First-principles data

Compound; System; Method; Remark; Formation energy of the O-deficient interface from the stoichiometric one, referenced to O2 at 0 K without correction [eV per O removed]
Ir(111)/Pca2_1-Hf0.5Zr0.5O2(111)/Ir(111) junction in short circuit; 6 cation planes thick, ordered alloy, fcc Ir strained to fit the film, abrupt single-domain model, polarization counted from cubic fluorite, with 1/2 O removed for each outermost cation at its top interface, polarized away from the top interface; PBEsol on r2SCAN+rVV10 geometries; "not checked against measurements; includes any change in the interface's reconstruction"; 2.88
a shorted capacitor of polar (Pca21) HfO2 (001) between Ti-ended TiN(111) electrodes; 8 cation planes thick, rock-salt TiN strained to fit the film, abrupt single-domain model, polarization counted from cubic fluorite, with 1 O removed for each outermost cation at its top interface, polarized toward the top interface; r2SCAN+rVV10; "not checked against measurements; an energy is sensitive to spin; includes any change in the interface's reconstruction"; 5.68
short-circuited Mo(110)/HfO2(001)/Mo(110) capacitor with a polar Pca2_1 film; 8 cation planes thick, bcc Mo strained to fit the film, abrupt single-domain model, polarization counted from cubic fluorite, with 1/2 O removed for each outermost cation at its top interface, polarized toward the top interface; PBEsol with a finer k-mesh on r2SCAN+rVV10 geometries; "not checked against measurements; includes any change in the interface's reconstruction"; 4.64
a shorted capacitor of polar (Pca21) ZrO2 (111) between Ru(0001) electrodes; 6 cation planes thick, hcp Ru strained to fit the film, abrupt single-domain model, polarization counted from cubic fluorite, with 1 O removed for each outermost cation at its top interface, polarized away from the top interface; r2SCAN+rVV10; "not checked against measurements; includes any change in the interface's reconstruction"; 4.15
ferroelectric o-phase (Pca21) ZrO2 (001) layer between two grounded Ti-terminated TiN (111) contacts; 8 cation planes thick, rock-salt TiN strained to fit the film, abrupt single-domain model, polarization counted from cubic fluorite, with 1 O removed for each outermost cation at its top interface, polarized away from the top interface; spin-polarized r2SCAN+rVV10 on geometries relaxed without spin; "not checked against measurements; includes any change in the interface's reconstruction"; 5.67